DFT results

Compound & System & Functional & Remark & Result \\
\hline
hydroxylated α-cristobalite SiO2(101) with 4.9 single silanols per nm² & reaction O-WF5* + BH3 → O-WHF4* + BH2F (ligand swap with a co-reactant; following O-H* + WF6 → O-WF5* + HF; the grafted W is bonded to one O of the surface), lateral cell area of 1.63 nm² & HSE06-D3(BJ)//r²SCAN+rVV10 & not checked against measurements & adsorption energy prior to reaction, negative for binding -0.96 eV; E(separated products) − E(separated reactants) 0.10 eV; energy of reaction from isolated reactants to isolated products, at the best site identified 0.11 eV; reaction energy from separated reactants to adsorbed products, before desorption -0.42 eV; desorption energy E_des (gaseous product) 0.52 eV \\
monoclinic ZrO2 & Ba substituting for Zr, charge -1, spin 1/2, about C1 symmetry, nucleus: Zr with 7 O at 2.02 to 2.35 Å, 2.14 Å from the atom with the most spin & r²SCAN on HSE06 geometries & this charge is never the stable one; the isotropic part is numerically unsure by about 3 MHz; the isotropic part lacks core polarization; in a test radical the isotropic part was over 25% off the all-electron value & ⁹¹Zr isotropic hyperfine coupling constant 1.51 MHz \\